Calculated properties

Calculations on orthorhombic MnO3 (Ama2, no. 40) (double counting: fixed, bands: pbesol, kelvin: 600) with PBEsol+DMFT at 600 K with a fixed double counting yield a proportion of states on the magnetic ions at the poorer edge of the DMFT band gap, defined as 0 if the gap is absent or set by a broad band of 0.00 % and an average long-lived magnetic moment of the Mn atoms from DMFT of 0.47 Bohr magnetons. With r2SCAN+rVV10, we obtain for monoclinic Ni2ZrS4 (P2_1/m, no. 11) a net magnetic moment μ of 0.00 μ_B/atom. With r2SCAN, we obtain for monoclinic K2Se2O7(001) (C2/c, no. 15) an E_surf of 0.24 J m-2. Calculations on tetragonal MnAlSi (I4mm, no. 107) with r2SCAN yield a modulus of rigidity of 154 GPa and an E of 363 GPa.